formula & space group & system & theory & remark & result & measured \\
\hline
intermetallic YRu₂Zn₃ & P6/mmm, #191 & - & HSE12s+SOC & - & mean density of states in a window of roughly ±0.2 eV centred on EF 0.588 states/eV per atom & - \\
ZrRu₂N (zirconium ruthenium nitride) & P4/nmm, #129 & fixed ZrNb₂N cell & vdW-DF2 & - & mean density of states in a window of roughly ±0.2 eV centred on EF 1.053 states/eV per atom; spin polarization near the Fermi level 16.64 %; highest spin moment of any atom 0.702 μ_B & - \\
intermetallic CrIr₃ & Pm3̄m, #221 & [111] axis strained by +1.5%, remaining dimensions unchanged & OFR2 & - & mean density of states in a window of roughly ±0.2 eV centred on EF 0.721 states/eV per atom; average Fermi velocity 5.700 10⁵ m/s; spin polarization near the Fermi level 40.35 %; highest spin moment of any atom 1.980 μ_B; ΔE vs. the undeformed cell 6.355 meV atom⁻¹; uniaxial stress (tension positive) 9.953 GPa & - \\
YCo5 & P6/mmm & +1.5% uniaxial strain along [11-20] & PBEsol & - & mean density of states in a window of roughly ±0.2 eV centred on EF 1.523 states/eV per atom; spin polarization near the Fermi level -78.36 %; highest spin moment of any atom 1.581 μ_B; ΔE vs. the undeformed cell 1.359 meV atom⁻¹; uniaxial stress (tension positive) 2.241 GPa & unstrained YCo5 (CaCu5 type, P6/mmm): ordered moment = 1.74 μB (for Co, neutron diffraction) \\
RbPbTe₂ (rubidium lead telluride) & I4/mcm, #140 & - & HSE06 & - & mean density of states in a window of roughly ±0.2 eV centred on EF 0.298 states/eV per atom & - \\
Sc₂ZnSb₄ (scandium zinc antimonide) & P4̄m2, #115 & - & MS0 & - & mean density of states in a window of roughly ±0.2 eV centred on EF 0.311 states/eV per atom & - \\
ZrNbSe₂Te₂ & P3̄m1, #164 & fixed ZrTiSe₂Te₂ cell & rev-vdW-DF2 & - & mean density of states in a window of roughly ±0.2 eV centred on EF 0.677 states/eV per atom; GH 28.02 GPa; modulus of elasticity (Hill average) 68.06 GPa; C11 93.76 GPa; C12 20.15 GPa; C13 19.41 GPa & - \\
intermetallic LaCu₂Ga₂ & P4/nmm, #129 & - & r2SCAN & - & mean density of states in a window of roughly ±0.2 eV centred on EF 0.593 states/eV per atom & - \\
intermetallic Ru₄Rh₃Co & Pm, #6 & biaxially strained by +0.8% in the (001) plane & PBEsol & - & mean density of states in a window of roughly ±0.2 eV centred on EF 1.121 states/eV per atom; spin polarization near the Fermi level 6.03 %; highest spin moment of any atom 1.412 μ_B; ΔE vs. the undeformed cell 3.034 meV atom⁻¹; direction-averaged in-plane stress σip (positive for tension) 4.745 GPa & - \\
intermetallic BaMnAl₆ & P4/mmm, #123 & - & r2SCAN & - & mean density of states in a window of roughly ±0.2 eV centred on EF 0.450 states/eV per atom; spin polarization near the Fermi level -40.78 %; GH 23.62 GPa; modulus of elasticity (Hill average) 62.76 GPa; C11 113.7 GPa; C12 13.13 GPa & - \\
intermetallic Ba₂In₇Sn & P4̄m2, #115 & -0.5% [110] uniaxial strain & PBEsol & doubtful & mean density of states in a window of roughly ±0.2 eV centred on EF 0.288 states/eV per atom & - \\
Sr₂HfNiO₆ (strontium hafnium nickel oxide) & P4/mmm, #123 & - & r2SCAN & doubtful: the average over energy may be far from the value at the Fermi level itself, and can even change the other way & mean density of states in a window of roughly ±0.2 eV centred on EF 0.398 states/eV per atom & - \\
UCuSb & P63/mmc & - & HSE06 & doubtful: this method may have relaxed the cell to another structure than the given one & mean density of states in a window of roughly ±0.2 eV centred on EF 0.458 states/eV per atom & - \\
intermetallic Sr₂AuPd₃Ga₄ & P4̄m2, #115 & - & SCAN & - & mean density of states in a window of roughly ±0.2 eV centred on EF 0.495 states/eV per atom & - \\
intermetallic Ba₂LiAg₃Al₄ & P4̄m2, #115 & fixed Ba₂LiAg₃Sn₄ cell & PBEsol+D3(BJ) & - & mean density of states in a window of roughly ±0.2 eV centred on EF 0.764 states/eV per atom & - \\
Ti₂IrRhCo₂Al₂ & P4̄m2, #115 & - & vdW-DF-cx & - & mean density of states in a window of roughly ±0.2 eV centred on EF 0.573 states/eV per atom; spin polarization near the Fermi level 28.96 %; highest spin moment of any atom 0.793 μ_B & - \\